Computed values

diamond cubic silicon, complex of an interstitial Na atom and a substitutional Pt dopant, charge 0, spin 1/2, about C1 symmetry, nucleus: Si with 4 Si at 2.33 to 2.36 Å, 3.96 Å from the atom with the most spin by HSE06 (remark: the ground state is unsure) → spin-up minus spin-down electron count in the atom's Voronoi cell 0.034 electrons, PAW-sphere s spin population of the atom 0.002 electrons, local p-channel spin population (PAW-sphere projection) 0.010 electrons, atomic d spin population ρ_d (PAW sphere) 0.002 electrons
zircon-type hafnium silicate, interstitial Fe atom by r2SCAN (remark: this charge state isn't settled) → Bader charge of the Fe atom in charge state +4 1.86 e, Bader charge of the Fe atom in charge state +3 1.78 e
bare monoclinic HfO2(001), surface O atom (bonded to 2 Hf, and to Si of the adsorbate; 0.3 Å above the adsorbate-free surface's top heavy atom) beside reacted SiCl4 (split into Cl3Si (on Hf and O) and Cl (on Hf)), coverage 0.95 per nm² by HSE06 ΔSCF on r2SCAN+rVV10 geometries (remark: its lab check passed, but had no case like this; the surface is metastable, as it has a lower form; includes a rearrangement of the slab; other products may be lower) → O 1s core ionization energy (relative to the vacuum level of the surface with no adsorbate, calibrated using one experimental peak) 537.35 eV, O 1s chemical shift referenced to the substrate's own O 1s line 1.31 eV
a-InGaO (In:Ga = 1:2), Ga atom (neighbours O at 1.89, 1.89, 1.91, 2.00 and 2.07 Å; nearest metal Ga at 3.08 Å; 2.56 Å from the defect) at interstitial H (charge +1; as a hydroxyl; nearest metals Ga at 2.3 Å, Ga at 2.5 Å, Ga at 2.6 Å, In at 2.8 Å and In at 2.9 Å) by r2SCAN ΔSCF (remark: not checked against measurements; a learned potential made the glass; without the cell's charged background, about 0.2 eV higher per unit of positive charge) → XPS chemical shift ΔE_b of the Ga 2p level relative to its mean in the defect-free film 0.17 eV
reaction of [NbO(C2H4NO2)(OH)2(H2O)] with C2H5NO2 in water to give [NbO(C2H4NO2)(C2H5NO2)(OH)2] and H2O, ligand, in any protonation state: glycinate by LC-ωPBE-D3(BJ)/SMD//B3LYP-D4 with no outer waters (remark: not checked against measurements, and ωB97M-V/SMD's mean absolute error on binding constants is 9.3 log units) → log10(K_eq) at T = 25 °C 1.4
amorphous In-Ga-Zn oxide (In:Ga:Zn = 10:1:1), In atom (with a share of the trapped electrons; neighbours O at 2.09, 2.21, 2.32 and 2.38 Å; nearest metal In at 3.03 Å; 2.85 Å from the defect) at interstitial H (charge -1; as a hydroxyl; nearest metals Zn at 2.5 Å, In at 2.6 Å, In at 2.8 Å, In at 2.9 Å and In at 3.3 Å) by r2SCAN (remark: not checked against measurements; a learned potential made the glass; it may ionize in a larger cell; metals trap two of the electrons, and in HSE06 such forms are almost never as stable as charge +1; without the cell's charged background, about 0.2 eV higher per unit of positive charge; with the core hole its sign may differ) → initial-state contribution to the In 1s binding energy shift from the average over In atoms in the defect-free film 0.16 eV, In 1s binding energy shift in the initial-state approximation, relative to the same atom without the defect 0.11 eV
near-interface H interstitial in the o-Hf0.5Zr0.5O2(100)/a-Al2O3 stack, 3.6 Å deep in the amorphous Al2O3 measured from interface #1, number of bonds: 1 to O for charge +1 e, 2 to Al for charge -1 e by TASK (remark: one site in one model; includes a wider rearrangement of the stack; the same calculation in HSE06 missed its lab check) → defect effective U parameter centered on charge state 0 -3.53 eV
amorphous Ga2O3, Ga atom (neighbours O at 1.84, 1.85, 1.89 and 1.91 Å; nearest metal Ga at 3.01 Å; 4.41 Å from the defect) at an O vacancy with one H 2.5 Å away (charge 0; as H on metal; the missing O was bonded to 3 Ga; the metals nearest to the vacant site are Ga at 1.8 Å, Ga at 1.8 Å, Ga at 2.5 Å, Ga at 3.1 Å and Ga at 3.4 Å) by HSE06 on r2SCAN geometries (remark: not checked against measurements; a learned potential made the glass; this method's Ga and In couplings were 30 to 70% too small in two measured radicals; the isotropic part lacks core polarization; this form is never the stable one in HSE06) → isotropic hyperfine coupling a_iso of gallium-69 87.0 MHz, smallest-magnitude ⁶⁹Ga A-tensor principal value 83.0 MHz, ⁶⁹Ga hyperfine tensor eigenvalue of second-largest magnitude 84.0 MHz, principal ⁶⁹Ga hyperfine coupling constant of largest magnitude 95.0 MHz
net deposition reaction 3HfF4(g) + 6(CH3)2NNH2(g) = Hf3N4(s) + 6CH3NCH2(g) + 2NH3(g) + 12HF(g) by rev-vdW-DF2 (remark: this method missed its lab check, putting depositions too far uphill) → ΔE_elec of reaction 8.83 eV, Gibbs reaction energy at 200 °C, all gases at 1 bar each 0.63 eV, Gibbs reaction energy at 300 °C, all gases at 1 bar each -0.87 eV, Gibbs reaction energy at 400 °C, all gases at 1 bar each -2.38 eV
substitutional chlorine impurity (Cl_O) in amorphous In-Ga-Zn-O of composition In:Ga:Zn = 3:2:1, O site originally coordinated by two Ga (1.88, 1.89 Å) and two In (2.25, 2.29 Å), Fermi level at the CBM, relative to ½Cl2 and ½O2 by HSE06 (remark: a learned potential made the glass; not checked against measurements; one site in one model; includes a lasting rearrangement of the glass) → charged-state formation energy (q = +1) 2.16 eV
AlFI* dissociation to AlF* + I* on the (110) face of Al-terminated D0₂₃ (ZrAl3-type) ZrAl3 by harmonic transition-state theory on rev-vdW-DF2 (remark: this method missed its lab check on barriers) → log10 k_fwd (s⁻¹) at 200 °C 11.4, log10 k_fwd (s⁻¹) at 300 °C 11.7, log10 k_fwd (s⁻¹) at 400 °C 11.9, base-10 logarithm of the per-site reverse rate constant in s⁻¹ at 300 °C and unit coverages 11.7
a-InGaZnO (In:Ga:Zn = 1:3:2), Ga atom (bonded to 4 O; 2.81 Å from the defect) at an O vacancy holding one H (charge +1; as H on metal; the missing O was bonded to 2 In and 1 Ga; nearest metals In at 1.9 Å, In at 2.1 Å, Ga at 2.8 Å, Zn at 3.3 Å and Ga at 3.4 Å) by r2SCAN (remark: such values missed their lab check; a learned potential made the glass) → ⁷¹Ga QCC (C_Q) 27.7 MHz, asymmetry parameter of the nuclear quadrupole interaction 0.58
complex-formation step [Pt(C2H3O2)(H2O)3]⁺ + C2H3O2⁻ → [Pt(C2H3O2)2(H2O)2] + H2O in aqueous medium, ligand, in any protonation state: acetate by r2SCAN-D4/SMD//B3LYP-D4 with 12 explicit outer waters (remark: the same calculation in ωB97M-V/SMD missed its lab check; the method's mean absolute error on like measurements is 2.9 log units) → log10 of the complex formation constant at 25 °C 3.0
aqueous Ge(SiH3)(OH)2-SiH3 + OH⁻ reaction (Ge–Si cleavage, SiGe cluster model), with 4 extra explicit water molecules and 1 M etchant, via an associative route by PBE0-D3(BJ)/SMD//B3LYP-D4 (remark: this method missed its lab check) → complexation free energy at 25 °C (reactant complex minus separated reactants) -3.0 kJ/mol, Gibbs free energy of the first transition state (Ge-O bond formation and H transfer) relative to the separated reactants at 25 °C 29.5 kJ/mol, relative free energy ΔG of the adduct IM1 at 25 °C (separated reactants taken as zero) 20.0 kJ/mol, Gibbs free energy of TS2 (Ge–Si bond cleavage) relative to the separated reactants at 25 °C 73.5 kJ/mol, free energy of intermediate 2, with the bond cleaved and a new group on the centre, relative to the isolated reactants at 25 °C 64.4 kJ/mol, ΔG(separated reactants → H-transfer TS3) at 25 °C 69.4 kJ/mol
the reaction Ir(hfac)(CO)2* + O* → Ir(CF3C(O)CC(CF3)O)(CO)2* + OH* on Ir(100), hfac: hexafluoroacetylacetonate by harmonic transition-state theory on r2SCAN+rVV10//rev-vdW-DF2 (remark: the same calculation in rev-vdW-DF2 missed its lab check on barriers) → common logarithm of the rate constant of the forward reaction in s⁻¹ per site, at 200 °C and unit coverages 2.5, common logarithm of the rate constant of the forward reaction in s⁻¹ per site, at 300 °C and unit coverages 4.3, common logarithm of the rate constant of the forward reaction in s⁻¹ per site, at 400 °C and unit coverages 5.7, base-10 logarithm of the per-site reverse rate constant in s⁻¹ at 300 °C and unit coverages -0.4
Cu(111) surface, no adsorbates or surface termination groups, reaction SiHMe3 → SiMe3* + H* (dissociative adsorption), 0.88 nm² slab cell by r2SCAN+rVV10 (remark: not checked against measurements) → precursor-state adsorption energy before reaction (negative = bound) -0.68 eV, overall reaction energy, from the separated reactants to the product -1.07 eV